formula	system	functional	remark	result
polar orthorhombic (Pca21) Hf0.5Zr0.5O2 with Ti on 6.25% of the cation sites	(111) film at 0% biaxial strain, one quasi-random Hf15Zr15Ti2O64 cell, single domain, axis 1 the long one and 3 along the polarization as counted from fluorite	PBEsol	not checked against measurements	elastic constant C44 83 GPa; elastic constant C55 81 GPa; elastic constant C66 123 GPa
silicon vacancy at the zirconium-terminated (110) face of Zr2Si in the CuAl2 structure	ideal cut, lowest-energy termination	RPBE	the same calculation in r2SCAN missed its lab check on pure metals' adatoms; its lowest form is Zr vacancy plus Zr on Si's site; this ideal face wouldn't be stable in equilibrium	migration energy barrier in the [001] direction 0.66 eV; diffusion activation energy Q = E_f + Em along [001], stoichiometric crystal at 300 °C 2.07 eV; ΔE_mig (∥ [001], relative to lowest metastable state on path) 0.62 eV; migration energy Em for motion across [001] 1.24 eV; effective diffusion barrier across [001], formation energy plus migration barrier, stoichiometric crystal at 300 °C 2.64 eV; energy of the saddle point for diffusion perpendicular to [001] with respect to the unreconstructed defect 1.19 eV